First-principles data

Within harmonic transition-state theory on optB88-vdW//rev-vdW-DF2, the reaction Pt(acac)* + H* → Pt* + Hacac* on Pt(111) (Hacac: acetylacetone (enol), acac: acetylacetonate) (remark: the same calculation in rev-vdW-DF2 missed its lab check on barriers; the saddle is only one stage's, and another may be higher; DFT didn't follow the whole path) is found to have a log10 of the forward reaction rate per site in s⁻¹ at unit coverages and 200 °C of 4.7, a log10 of the forward reaction rate per site in s⁻¹ at unit coverages and 300 °C of 5.8, a log10 of the forward reaction rate per site in s⁻¹ at unit coverages and 400 °C of 6.6 and a log₁₀(k_−1/s⁻¹), reverse step, per site with θ = 1 for each reacting adsorbate, T = 300 °C of 11.6.